Within ωB97M-V/SMD//B3LYP-D4 with no outer waters and a literature proton hydration energy, the aqueous equilibrium [MoO3Cl]⁻ + Cl⁻ + H2O + H⁺ ⇌ [MoO2Cl2(OH)(H2O)]⁻ (remark: not checked against measurements, and ωB97M-V/SMD's mean absolute error on binding constants is 8.1 log units) is found to have a log_10 K (25 °C) of 0.1 and a standard Gibbs free energy change for the reaction at 25 °C of -0.3 kJ/mol. Within ωB97M-V/SMD//B3LYP-D4 with 12 explicit outer waters plus a DLPNO-CCSD(T) correction found without them, [TaO(OH)$_3$(H$_2$O)$_2$](aq) + C$_4$H$_7$NO$_4$ ⇌ [Ta(C$_4$H$_5$NO$_4$)(OH)$_3$](aq) + 3 H$_2$O (ligand, in any protonation state: L-aspartate) (remark: not checked against measurements, and ωB97M-V/SMD's mean absolute error on binding constants is 1.8 log units) is found to have a log_10 K (25 °C) of 0.4.